Computed values

BiCu3O4 (P-1) by r²SCAN+rVV10 => E_f -0.82 eV/atom
InPdMgSb3 (P3m1, trigonal) by r²SCAN+rVV10 => E_f -0.31 eV/atom
IrHg3O6 (C2/c, monoclinic) by r²SCAN => E_f -0.43 eV/atom
BiCd2Br (I-42d, tetragonal), ISPIN = 1 by r²SCAN+rVV10 => E_f -0.25 eV/atom
CoGaGe2 (Cmcm) by r²SCAN => E_f 0.06 eV/atom
AgInS2 (P63mc) by r²SCAN => E_f -0.55 eV/atom
V2SiS4 (Fd-3m, cubic) by r²SCAN => E_f -1.03 eV/atom
Ga2Mg2O5 (C2, monoclinic) by r²SCAN => E_f -2.49 eV/atom
ZrGe2N4 (P2_1/m, monoclinic) by r²SCAN => E_f -0.65 eV/atom
Ga2B3 (C2/m, monoclinic) by r²SCAN => E_f 0.12 eV/atom
NiTiMoO6 (P21/c) by r²SCAN+U => E_f -2.24 eV/atom
SnMg4O5 (I4/m, tetragonal) by r²SCAN+rVV10 => E_f -2.58 eV/atom
La3LuO6 (R-3) by r²SCAN => E_f -3.72 eV/atom
Nb7Ge3 (P2_1/m, monoclinic) by r²SCAN => E_f -0.46 eV/atom
Bi (bismuth) (P-3c1, trigonal) by r²SCAN+rVV10 => E_f 0.08 eV/atom
Mg2MnRuN4 (I-4m2) by r²SCAN => E_f -0.46 eV/atom
Mn3Nb3C (I4_1md, tetragonal) by r²SCAN => E_f -0.27 eV/atom
PtSbPS4 (P2_1/m, monoclinic) by r²SCAN+rVV10 => E_f -0.31 eV/atom
ordered Hg0.4Cd0.6Se (Cmc2_1, orthorhombic) by r²SCAN+rVV10 => E_f -0.52 eV/atom
CaBeC2O6 (C222_1, orthorhombic) by r²SCAN => E_f -2.22 eV/atom
Sn2ZnAu2Cu2Ni2Ba (P-6m2, hexagonal) by r²SCAN => E_f -0.11 eV/atom
NaAlH4 (sodium alanate) (P2_1/c, monoclinic) by r²SCAN => E_f -0.19 eV/atom; vs observed: NaAlH4 (I41/a): formation enthalpy = -27 kcal/mol (298 K)
BiMnO3 (bismuth manganite) (P2_1/c, monoclinic) by r²SCAN+U => E_f -1.67 eV/atom
ordered Mg0.25Hg0.75O (C2, monoclinic) by r²SCAN+rVV10 => E_f -1.07 eV/atom
Ni9N (P312, trigonal) by r²SCAN => E_f 0.04 eV/atom
UAgO4 (Cmmm, orthorhombic) by r²SCAN => E_f -2.18 eV/atom
BiVO4 (bismuth vanadate) (P4/nbm, tetragonal) by r²SCAN => E_f -2.06 eV/atom
Au2Ta (P6/mmm, hexagonal) by r²SCAN => E_f -0.06 eV/atom
TiCa3OS4 (Cmcm, orthorhombic) by r²SCAN => E_f -2.35 eV/atom
Al7In5O18 (P-31m, trigonal) by HSE06 => E_f -2.47 eV/atom
MgTi3O4N2 (P1) by r²SCAN => E_f -2.63 eV/atom
Mn2BeTeF4 (P-4, tetragonal) by r²SCAN+U => E_f -2.46 eV/atom